Calculated properties

BaAgZn2 in R3m, (11-20) surface, 4.5 Å film; DFT-LDA; N(E) within ~0.2 eV of E_F: 0.930 states/eV per atom
Hf₃Co₂NiSi₃ in P3m1, (112̄0)-oriented surface, 3.9 Å thin film; HSE; N(E) within ~0.2 eV of E_F: 0.424 states/eV per atom
BaSbAs in P3m1, (112̄0)-oriented surface, 14.4 Å thin film; HSE; N(E) within ~0.2 eV of E_F: 0.368 states/eV per atom
CaZr₄Zn₅ in P4/mmm; AM05; N(E) within ~0.2 eV of E_F: 0.482 states/eV per atom
NiCu₅ in P3̄m1, (112̄0)-oriented surface, 6.3 Å thin film; HSE12s; N(E) within ~0.2 eV of E_F: 0.183 states/eV per atom; spin polarization near the Fermi level: -3.51 %; largest single-site spin moment (m_max): 1.046 Bohr magnetons
Pt₂Al, (100) film, roughly 11 Å in thickness, outermost Pt sites occupied by Au; r²SCAN; N(E) within ~0.2 eV of E_F: 0.404 states/eV per atom
IrRhIn₂ in Fm3̄m; r²SCAN+SOC; N(E) within ~0.2 eV of E_F: 0.541 states/eV per atom; mean carrier speed at the Fermi energy: 4.001 10⁵ m/s
MgAgCu in P4/nmm; r²SCAN; N(E) within ~0.2 eV of E_F: 0.296 states/eV per atom
Sr2Au3Ga6 in P-62m, (10-10) surface, 6.8 Å film; HSE; N(E) within ~0.2 eV of E_F: 0.319 states/eV per atom
TaRu₅ in P6̄2m, (101̄0)-oriented surface, 12.3 Å thin film; r²SCAN; N(E) within ~0.2 eV of E_F: 1.074 states/eV per atom
CrNi₅ in P4/mmm; TM; N(E) within ~0.2 eV of E_F: 1.282 states/eV per atom; spin polarization near the Fermi level: -45.19 %; largest single-site spin moment (m_max): 0.709 Bohr magnetons
NbW₃ in Fm3̄m; HSE12s+SOC; N(E) within ~0.2 eV of E_F: 0.299 states/eV per atom; mean carrier speed at the Fermi energy: 8.382 10⁵ m/s
TiPdIn in P63/mmc, (10-10) surface, 4.0 Å film; r²SCAN+D3(BJ); N(E) within ~0.2 eV of E_F: 1.296 states/eV per atom
Zr₈Au in I4/mmm, (100)-oriented surface, 19.1 Å thin film; DFT-LDA; N(E) within ~0.2 eV of E_F: 1.322 states/eV per atom
HfZrPd4In2 in P-6m2, (11-20) surface, 11.2 Å film; r²SCAN+D3(BJ)+SOC; N(E) within ~0.2 eV of E_F: 0.669 states/eV per atom
MgYZn in P-62m, (10-10) surface, 6.4 Å film; vdW-DF-cx; N(E) within ~0.2 eV of E_F: 1.087 states/eV per atom
RhZn in Pm-3m; GGA-PBEsol; N(E) within ~0.2 eV of E_F: 0.779 states/eV per atom; mean carrier speed at the Fermi energy: 4.729 10⁵ m/s
Ag₂Cu₃In in Cm; r²SCAN (remark: doubtful: it relaxed to a cell whose proportions differ from the given one's by over 8%); N(E) within ~0.2 eV of E_F: 0.285 states/eV per atom
TaCo in Cmcm, (010)-oriented surface, 12.4 Å thin film; HISS; N(E) within ~0.2 eV of E_F: 0.473 states/eV per atom
TiNbMo4Ru2 in R-3m, (10-10) surface, 3.8 Å film; HSE12s; N(E) within ~0.2 eV of E_F: 0.636 states/eV per atom
Mo2As3 in P21/m; r²SCAN+rVV10; N(E) within ~0.2 eV of E_F: 0.428 states/eV per atom
Zr₃TaSe₇Te in Cm, sheet, number of layers: 1; MS-B86bl; N(E) within ~0.2 eV of E_F: 0.347 states/eV per atom
Zr₅In in Cmmm, (010)-oriented surface, 6.8 Å thin film; HISS; N(E) within ~0.2 eV of E_F: 1.520 states/eV per atom
V₃CrMn in Cmcm; GGA-PBEsol; N(E) within ~0.2 eV of E_F: 0.638 states/eV per atom; polycrystalline shear modulus in the Voigt-Reuss-Hill approximation: 90.41 GPa; isotropic Young's modulus in the Voigt–Reuss–Hill (VRH) scheme: 241.0 GPa; Poisson's ratio ν_H in the Hill approximation: 0.333; speed of sound (longitudinal, polycrystalline): 7.048 km s⁻¹; polycrystalline shear wave velocity: 3.529 km s⁻¹